Calculated properties

At the HISS level, interstitial C next to interstitial H in 4H-SiC (space group P63mc) (net spin 0 μB at charge +1 and 1 μB at charge 0) (remark: such barriers missed their lab check, and real ones can be far lower) shows an electron capture barrier E$_b$ (classical, CCD, initial charge state q = +1) of 1.30 eV, a Marcus-theory energy barrier to electron capture, initial charge +1 of 1.26 eV, a classical barrier to hole trapping by the defect in charge state 0, from configuration-coordinate curves of 0.60 eV and an activation barrier for capture of a hole at charge 0, Marcus model of 0.50 eV. According to r²SCAN, an O atom (bonded to 4 In; 2.53 Å from the defect) at an O vacancy with one H 3.4 Å away (charge -1; as H on metal; the missing O was bonded to 2 In, 1 Ga and 1 Zn; the metals nearest to the vacant site are In at 1.9 Å, In at 1.9 Å, In at 2.5 Å, Zn at 2.5 Å and Ga at 3.3 Å) in amorphous multicomponent oxide with In, Ga and Zn cations in a mole ratio of 3:1:1 (remark: such values missed their lab check; a learned potential made the glass; metals trap two of the electrons, and in HSE06 such forms are almost never as stable as charge +1) has a ¹⁷O NMR quadrupolar coupling parameter C_Q of -3.67 MHz and a η$_Q$ of 0.56. At the r2SCAN+rVV10//rev-vdW-DF2 level, NH2 adsorbed on Mo(321) precovered with 10.8 F per nm² (1.11 nm² cell) (remark: the same calculation in rev-vdW-DF2 missed its lab check on clean surfaces) shows a formation energy w.r.t. NH$_3$(g) + H$_2$(g) of -0.83 eV and an adsorption energy penalty vs. the clean surface (positive = weaker binding) of 1.04 eV. According to r²SCAN, a Sn dopant on a Ga site complexed with an In vacancy in IGZO (space group P2/m, No. 10) (cation-ordered structure, In site coordinated by 6 O, average distance 2.19 Å, total magnetic moment 1 μB for q = -1 and 0 μB for q = -2) (remark: the same atoms are lower as another defect; such barriers missed their lab check, and real ones can be far lower) has an electron capture barrier E$_b$ (classical, CCD, initial charge state q = -1) of 0.42 eV, a Marcus-theory energy barrier to electron capture, initial charge -1 of 0.61 eV and an activation barrier for capture of a hole at charge -2, Marcus model of 0.00 eV. According to HSE, Ta on Al's site in α-Al2O3 (space group R-3c) (charge -3, spin 1/2, about C1 symmetry, nucleus: Al with 5 O at 1.82 to 2.10 Å, 2.52 Å from the atom with the most spin) (remark: this charge is never the stable one; the isotropic part lacks core polarization) has a smallest-magnitude principal component of A(²⁷Al) of 65.3 MHz, an aluminum-27 A-tensor principal value ranked second by magnitude of 66.5 MHz and a ²⁷Al principal hyperfine constant A$_{ii}$ (largest in magnitude) of 82.2 MHz. At the HSE06 ΔSCF on r2SCAN geometries level, an Al dopant on a Hf site complexed with a Ti dopant on a Hf site in monoclinic hafnium oxide (space group P2$_1$/c, No. 14) (charge -1, atom: O with 1 Al at 1.85 Å, 1 Ti at 2.01 Å and 1 Hf at 2.04 Å, 1.8 Å from the defect) (remark: such values missed their lab check) shows an oxygen 1s core-electron binding energy minus its value at the same site in the defect-free lattice of -0.29 eV and an O 1s BE shift referenced to the mean over O sites in the pristine host of -0.55 eV. According to TASK on r2SCAN geometries, germanium-doped cubic BN (space group F-43m), 6.25% B-site substitution, 5.3×10²¹ cm⁻³ (periodic neutral impurities, r2SCAN lattice of the undoped host, spin-orbit coupling neglected) (remark: the same calculation in HSE06 missed its lab check) has a theoretical bandgap shift upon doping, measured between the host-like band edges of -0.365 eV. According to DLPNO-CCSD(T)/CBS//B3LYP-D4 plus ωB97M-V/SMD solvation, the aqueous oxidation of the Si-Si bond of SiH(NH2)2-SiH3 (a cluster model of silicon-rich nitride) by H2O2 (3 more waters included explicitly, 1 mol dm⁻³ etchant, oxidation proceeds stepwise) (remark: this method missed its lab check) has a ΔG of the reactant complex vs. separated reactants (25 °C) of 25.5 kJ/mol, a relative Gibbs energy of the intermediate adduct (25 °C, separated reactants taken as zero) of -8.5 kJ/mol, a Gibbs free energy change from the separate reactants to transition state 2 (Si–O bond formation, Si–Si and O–O bond rupture, H transfer) at 25 °C of 20.0 kJ/mol and a relative Gibbs energy of the post-reaction complex (25 °C, separated reactants as zero) of -571.5 kJ/mol. According to LDA, a SnSe$_2$-supported ZrSSe layer (S-Zr-Se bottom to top) under the AbC AbC → AbC BcA sliding transition (site letters run upward, cations lowercase and anions uppercase, layers constrained to equal in-plane lattice constants) (remark: not checked against measurements) has a cell parameter a of 3.713 Å, a change in the vacuum-to-vacuum electric potential difference, top minus bottom of 36.0 mV, a switchable 2D polarisation (half the magnitude of the change in vertical dipole per unit area) of 0.159 pC/m, a sliding barrier starting from the AbC AbC stacking configuration of 28.18 meV per unit cell, an E$_b$ per area for sliding from AbC AbC stacking order of 2.361 meV Å⁻² and an E$_b$ for sliding from AbC BcA stacking of 2.02 meV per unit cell. At the HISS level, interstitial C near the interface of nitrided SiO2 on 4H-SiC(11-20) (2.3 Å into the 4H-SiC from interface 2, bonded to 1 C + 1 N + 1 Si at charge +2, bonded to 4 Si at charge -1) (remark: one site in one model; the defect moves or rebonds away from this site; the same calculation in HSE06 missed its lab check) shows a +1/0 CTL referenced to the 4H-SiC VBM of 1.33 eV. At the HSE06-D3(BJ)//r2SCAN+rVV10 with a ωB97M-V cluster correction level, the reaction O-AlMe2* + Me2NNH2 → O-AlMe(NHNMe2)* + CH4 (co-reactant's ligand exchange; following O-H* + AlMe3 → O-AlMe2* + CH4; the grafted Al is bonded to one O and one OH of the surface) on α-cristobalite SiO2(101) with 4.9 single silanols per nm² (1.63 nm² cell) (remark: not checked against measurements) shows an E(adsorbed products before desorption) − E(separated reactants) of -0.89 eV. At the HSE level, V_O plus 2 N replacing 2 neighboring O, near the a-HfO$_2$/a-Al$_2$O$_3$ heterointerface (d$_{int}$ = 0.1 Å (in a-Al$_2$O$_3$, from interface #1)) (remark: one site in one model; this method missed its lab check) shows a one third of the trace of the 14N hyperfine tensor A, atom with the most spin, charge state +1 of 27.2 MHz. At the r²SCAN level, interstitial Ru diffusion in zirconium disilicide (space group Cmcm, No. 63) (unit cell chosen so that c < a < b) shows a Bader charge on Ru at the saddle point of -1.25 e, a transition-state ruthenium magnetic moment of 0 μ_B, a saddle-point relaxation volume of 16.2 Å³, a d$_{min}$(Ru-Si) at the TS of 2.28 Å and a d$_{min}$(Ru-Zr) at the TS of 2.80 Å. According to HSE06-D3(BJ)//r2SCAN+rVV10, the reaction S-H* + SiH3(NiPr2) → S-SiH3* + HNiPr2 (first ligand exchange) on Ge(100)-(2×1), with one SH and one H on each dimer, and every SH on the same side of the row (1.28 nm² cell) (remark: not checked against measurements) has a reactant adsorption energy (negative if bound) of -0.66 eV, an energy of reaction between isolated reactants and isolated products of -0.64 eV, an energy of reaction from isolated reactants to adsorbed products, before any product desorbs of -1.14 eV and an E$_{des}$ of the gaseous product of 0.50 eV. According to HISS, the •Si≡Si3 defect near the HfSiO$_4$/Si(001) interface (0.5 Å into the Si from interface 2, the lower (001) face of Si against HfSiO4, total charge +1, reaction: Si-H → bare Si + H in a nearby bond) (remark: one path at one site in one model; the same calculation in HSE06 missed its lab check) has a transition-state energy relative to the neutral passivated site and a hole at the Si valence-band maximum of 2.26 eV and a final-state energy relative to the neutral passivated site and a hole at the silicon valence-band edge of 1.60 eV. According to r²SCAN, an extra Co atom in amorphous Ge2As3Se5 (charge +3, Fermi level at mid-gap, mean over cells' lowest sites) (remark: not checked against measurements; a learned potential made the glass; the guest binds to a flaw of the glass in some cells; charge or spin leaves the guest in some cells) has a formation energy in the Co-rich limit (bulk Co reference) of 2.01 eV and a solution energy relative to an isolated Co atom of -2.61 eV. According to RPBE//rev-vdW-DF2, COOH* on hfac-precovered Rh(211) (1.7 hfac/nm²) (1.78 nm² cell, hfac: hexafluoroacetylacetonate) (remark: the same calculation in rev-vdW-DF2 missed its lab check on clean surfaces; the layer has a lower arrangement that the search missed; the search may have missed a lower arrangement of the layer; the clean surface's cell may differ in width) has an adsorption energy penalty vs. the clean surface (positive = weaker binding) of -0.08 eV. At the PBEsol with a finer k-mesh on r2SCAN+rVV10 geometries level, a shorted capacitor of polar (Pca21) ZrO2 (001) between W(110) electrodes (8 cation planes thick, bcc W strained to fit the film, abrupt single-domain model, polarization counted from cubic fluorite, polarized from bottom to top, with one O moved from the film's outermost layer into the electrode at the bottom interface, one per 80 Å², neutral cell) (remark: the same calculation in r2SCAN+rVV10 missed its lab check) shows a film-to-electrode O transfer energy ΔE of 2.57 eV. At the r2SCAN + transition-state theory with a kT/h prefactor level, the near-interface indium dangling bond (backed by two phosphorus atoms and one oxygen atom) in a stack of Al$_2$O$_3$ on indium-terminated InP(001) (0.4 Å into the InP from interface 2, the lower cation-terminated (001) face of InP against Al2O3, total charge +1, reaction: In-H + H in a bond of the channel → bare In + H2) (remark: one path at one site in one model; the bonds that change differ from those named; not checked against measurements) shows a log10(k$_{reverse}$ [s⁻¹]) at 125 °C, incl. ZPE of -3.2 and a log10(k$_{reverse}$ [s⁻¹]) at 400 °C, incl. ZPE of 3.6. At the r²SCAN level, a Zn atom (bonded to 5 O; to 4 O without the defect; 2.76 Å from the defect) at interstitial H (charge +1; as a hydroxyl; nearest metals Zn at 2.4 Å, In at 2.6 Å, Zn at 2.8 Å, Ga at 3.2 Å and Ga at 3.4 Å) in amorphous multicomponent oxide with In, Ga and Zn cations in a mole ratio of 3:2:1 (remark: such values missed their lab check; a learned potential made the glass; the sign means little, as η is near 1) shows a ⁶⁷Zn NQCC (C_Q) of 18.5 MHz and a η$_Q$ of 0.98. According to GGA-PBEsol, a single Ge adatom on bare InAs(110) (remark: not checked against measurements) has an E$_{ad}$, free-atom reference (negative for exothermic adsorption) of -2.916 eV. According to G0W0@ωB97X-D3(BJ)//ωB97X-D3(BJ), gaseous MoO(OMe)2 (name: dimethoxooxomolybdenum) (remark: not checked against measurements; a ground state's spin is unsure) has an ionization energy of occupied level 7, counted from the highest, degenerate levels grouped of 16.0 eV, an ionization energy of occupied level 8, counted from the highest, degenerate levels grouped of 16.4 eV, an ionization energy of occupied level 9, counted from the highest, degenerate levels grouped of 16.7 eV, an ionization energy of occupied level 10, counted from the highest, degenerate levels grouped of 22.6 eV, an ionization energy of occupied level 11, counted from the highest, degenerate levels grouped of 27.3 eV and an ionization energy of occupied level 12, counted from the highest, degenerate levels grouped of 31.0 eV. According to ωB97X-D3(BJ), the transition state of the gas-phase abstraction Cu(P(CH3)3)(acac) + Cl → Cu(CH3C(O)CHC(CH2)O)(P(CH3)3) + HCl (doublet path; acac: acetylacetonate) has an imaginary frequency magnitude of 889 1/cm, a sum of Hirshfeld charges on the atoms of the first reactant of 0.22 e and a N$_α$ − N$_β$ on the first reactant fragment of 0.58. According to dielectric-dependent r2SCAN hybrid on r2SCAN geometries, substitutional Tl on the Si site at the 30° Shockley partial dislocation in silicon (space group Fd-3m, No. 227) (Burgers vector 1/6⟨112⟩, line along ⟨110⟩, glide plane (111), core structure: glide set, with its core atoms paired along the line, one defect per 15.4 Å of line) (remark: the same calculation in r2SCAN missed its lab check) has a defect–dislocation binding energy for q = -1, positive for attraction of 0.53 eV.